Computed values

At the DFT-PBEsol level, Y2NP (R-3m) shows a unit-cell parameter a of 3.653 Å, a lattice constant c of 18.51 Å, a ρ<sub>calc</sub> of 5.189 g/cm^3, a mean nearest-neighbor separation of 2.559 Å, a shortest Y–neighbor distance in the first coordination shell of 2.500 Å and a maximum distance from Y to its first-shell neighbors of 2.736 Å. At the HSE03 level, CuInNa<sub>2</sub>P<sub>2</sub> (P-4m2) shows a calculated minimum vertical band gap of 0.589 eV. At the DFT-r2SCAN level, beta-CSi (remark: doubtful: it includes the strain energy of another functional's geometry) shows a relative energy vs. the Cm polymorph of -888.7 meV/atom. According to DFT-r2SCAN, CoLa<sub>2</sub>O<sub>6</sub>Ti (Fm-3m) (at 16 GPa) has a mean atomic volume of 11 Å³/atom. According to DFT-r2SCAN, HfZr (P-6m2) (-3% biaxial strain in the (0001) plane) has a mean atomic volume of 22 Å³/atom. According to DFT-PBE, CuO<sub>3</sub>Sn (C2/m) has a N(E) within ~0.2 eV of E<sub>F</sub> of 0.426 states/eV per atom, a spin polarization near E<sub>F</sub> of -81.35 % and a largest single-site spin moment (m<sub>max</sub>) of 0.594 μ_B. At the MACE-MPA-0 (machine-learned potential) level, MgMn3F8 (Immm) shows a lowest q = 0 optical phonon frequency ν<sub>opt</sub> (minus sign if imaginary) of 84.19 cm⁻¹. According to PET-OMat-S (machine-learned potential), Al<sub>2</sub>AsGa<sub>2</sub>Sb<sub>3</sub> (Amm2) has a B<sub>0</sub> of 50 GPa. At the revPBE level, LaO<sub>3</sub>Y (P3m1) shows a calculated minimum vertical band gap of 4.464 eV. At the DFT-PBE level, Co<sub>4</sub>P<sub>4</sub>Ta<sub>5</sub> (I4/m) shows a unit-cell parameter a of 9.915 Å and a lattice constant c of 3.511 Å. At the PET-MAD-S 1.6 (machine-learned potential) level, AsClGa<sub>2</sub> (Pmn2<sub>1</sub>) (+2% biaxial strain in the (001) plane) (remark: without LO-TO splitting) shows an ω<sub>max</sub>(Γ) of 290 cm⁻¹. At the SevenNet-l3i5 (machine-learned potential) level, Ge3Sn (P-3m1) (-0.8% biaxial strain in the (0001) plane) shows a mean atomic volume of 26 Å³/atom. At the DFT-PBE level, Cd<sub>4</sub>S<sub>3</sub>Se<sub>3</sub>Zn<sub>2</sub> (P3m1) (+1.5% biaxial strain in the (0001) plane) shows a (0001) out-of-plane strain of -1.094 %. At the DFT-PBE level, AlCaLaO<sub>4</sub> (I4mm) shows a calculated minimum vertical band gap of 3.458 eV. According to PET-OMat-S (machine-learned potential), Al<sub>4</sub>CuIr<sub>2</sub>Ni (Cmmm) has a lowest q = 0 optical phonon frequency ν<sub>opt</sub> (minus sign if imaginary) of 78.15 cm⁻¹. According to DFT-PBEsol, Bi<sub>3</sub>Eu (P4/mmm) (+1.5% biaxial strain in the (001) plane) (remark: doubtful: the k-mesh, or the interpolation on it, may be too coarse) has a strain energy per atom of 1.604 meV/atom and a direction-averaged in-plane stress σ<sub>ip</sub> (positive for tension) of 0.491 GPa. According to DFT-r2SCAN, CdMgSe<sub>2</sub> (R3m) (remark: doubtful: it includes the strain energy of another functional's geometry) has an E<sub>form</sub> of -1.1 eV atom⁻¹. At the DFT-PBE level, HgS<sub>2</sub>Zn (R3m) shows an E<sub>form</sub> of -0.4 eV atom⁻¹. According to DFT (LDA), Ce<sub>2</sub>GaO<sub>6</sub>Sc (P4/mmm) (at 10 GPa) has a magnetic moment per atom of 0.2 μ_B/atom. In experiments on MoNa2O4 (Fd-3m), the formation enthalpy is -364 kcal/mol (298 K). According to DFT-PBEsol, MoNa<sub>2</sub>O<sub>4</sub> (Fd-3m) has an E<sub>form</sub> of -2.1 eV atom⁻¹. At the DFT-PBEsol level, HgSSeZn (P3m1) (-1% biaxial strain in the (11-20) plane) shows a strain energy per atom of 1.428 meV/atom and a direction-averaged in-plane stress σ<sub>ip</sub> (positive for tension) of -0.907 GPa. According to PET-MAD-S 1.6 (machine-learned potential), CdMgS<sub>3</sub>Zn (P3m1) has a B<sub>0</sub> of 86 GPa. At the DFT-PBEsol level, YScInN3 (P3m1) shows an E<sub>form</sub> of -1.2 eV atom⁻¹. According to PET-OMat-S (machine-learned potential), berthierite (FeS<sub>4</sub>Sb<sub>2</sub>) (-1.6% uniaxial strain along [100]) has a strain energy per atom of 0.830 meV/atom and a uniaxial normal stress (compression negative) of -0.809 GPa. At the PET-OMAD-S (machine-learned potential) level, BrCd<sub>2</sub>ClMg<sub>2</sub>P<sub>2</sub> (C2) shows an E<sub>form</sub> of -0.7 eV atom⁻¹. According to GFN1-xTB (tight binding), Al2PAs (R3m) (-1% biaxial strain in the (0001) plane) has a mean atomic volume of 21 Å³/atom. According to DFT-r2SCAN, C<sub>3</sub>Ge<sub>2</sub>Pb (P3m1) has a ρ<sub>calc</sub> of 7.454 g/cm^3, a mean nearest-neighbor separation of 1.907 Å, a unit-cell parameter a of 3.395 Å, a lattice constant c of 8.672 Å and a Pb-site bond length averaged over the 4 nearest neighbours of 2.240 Å. According to DFT-r2SCAN, Fe<sub>2</sub>NiPt (Pmm2) has a N(E) within ~0.2 eV of E<sub>F</sub> of 0.838 states/eV per atom, an average Fermi velocity of 3.157 10⁵ m/s, a spin polarization near E<sub>F</sub> of -66.37 % and a largest single-site spin moment (m<sub>max</sub>) of 3.020 μ_B. According to PBE0, LaScAl2O6 (P4/mmm) has a calculated minimum vertical band gap of 4.762 eV. According to GW (G₀W₀@PBE), CdMgO<sub>6</sub>Sn<sub>2</sub> (R3) has a calculated bandgap energy of 3.2 eV. According to DFT-PBEsol, S<sub>2</sub>Te<sub>3</sub>Zn<sub>5</sub> (R3m) (-2.25% uniaxial strain along [1-100], other dimensions held) has a strain energy per atom of 3.858 meV/atom and a uniaxial normal stress (compression negative) of -2.295 GPa. Measurements on Si2Sr (α-ThSi2 type, I41/amd) find a = 4.438, c = 13.83 Å (high-pressure high-temperature synthesised form, X-ray diffraction) and a density of 3.51 g/cm³ (high-pressure high-temperature synthesised form, X-ray diffraction). According to DFT-r2SCAN, tetragonal Si<sub>2</sub>Sr (-1.2% uniaxial strain along [001]) has a unit-cell parameter a of 4.461 Å, a lattice constant c of 13.65 Å, a ρ<sub>calc</sub> of 3.515 g/cm^3, a mean nearest-neighbor separation of 2.596 Å, a shortest Si–neighbor distance in the first coordination shell of 2.307 Å and a maximum distance from Si to its first-shell neighbors of 2.490 Å.